DFT results

rhombohedral Pd3Cu2 [R-3m] by MACE-MPA-0 (machine-learned potential) => min. optical phonon freq. at Γ (imag. as negative) 56.33 1/cm
rhombohedral Mg3Ni2In2 [R-3m] by PBEsol => min. optical phonon freq. at Γ (imag. as negative) 77.79 1/cm
orthorhombic Ti2Pt3 [Cmcm] by MEAM (force field) => min. optical phonon freq. at Γ (imag. as negative) 94.20 1/cm
monoclinic CsScH2P2O8 [P21/c], +4.5% [100] uniaxial strain by r2SCAN+D3(BJ) => min. optical phonon freq. at Γ (imag. as negative) 37.14 1/cm, average electronic part of the relative permittivity 2.730, mean long-wavelength refractive index 1.652
Cd2Hg3Te5 [I-4m2] by Stillinger-Weber (force field) => min. optical phonon freq. at Γ (imag. as negative) 31.96 1/cm
Cr4Ru [I4/m] by MACE-MPA-0 (machine-learned potential) => min. optical phonon freq. at Γ (imag. as negative) 130.5 1/cm
tetragonal Au2CdZn [I4/mmm] by PBEsol => min. optical phonon freq. at Γ (imag. as negative) 72.17 1/cm
Mg4S2SeTe [P3m1], +2% biaxial strain in the (0001) plane, other dimensions held by PBEsol => min. optical phonon freq. at Γ (imag. as negative) 38.39 1/cm, average electronic part of the relative permittivity 4.764, mean long-wavelength refractive index 2.183